Compound, System, Functional, Remark, Equilibrium charge state for E_F at E_V of β-Ga2O3 [e], Preferred charge state for Fermi level at CBM (β-Ga2O3) [e]
N on O's site with added H near the interface of amorphous SiO2 on β-Ga2O3(-201), 3.1 Å into the β-Ga2O3 from interface 1, hybrid DFT (HSE06), one site in one model; shallow levels aren't counted; the passivant doesn't stay bonded at the defect, 2, 0.00